Simulation summary

orthorhombic Ni-Al compound Ni4Al (No. 74) / r2SCAN meta-GGA / field gradient Vzz (Al): 0.71 ×10²¹ V/m² / field gradient's asymmetry (Al): 0.91 / quadrupole coupling size (Al): 2.52 MHz / highest NQR line (Al): 0.676 MHz
monoclinic C5H7ClNO4PZn (No. 14) / r2SCAN+rVV10 / field gradient Vzz (N): 1.81 ×10²¹ V/m² / field gradient's asymmetry (N): 0.45 / quadrupole coupling size (N): 0.895 MHz / highest NQR line (N): 0.772 MHz / field gradient Vzz (Zn): -1.32 ×10²¹ V/m² / field gradient's asymmetry (Zn): 0.56
orthorhombic Y-Ru-Ga compound Y3Ru2Ga3 (No. 63) / r2SCAN meta-GGA / field gradient Vzz (Ru): 4.94 ×10²¹ V/m² / field gradient's asymmetry (Ru): 0.12 / quadrupole coupling size (Ru): 55.0 MHz / highest NQR line (Ru): 16.4 MHz
triclinic NbV3P6O24 (No. 1) / r2SCAN+U / field gradient Vzz (Nb): 2.93 ×10²¹ V/m² / field gradient's asymmetry (Nb): 0.24 / quadrupole coupling size (Nb): 22.7 MHz / highest NQR line (Nb): 3.76 MHz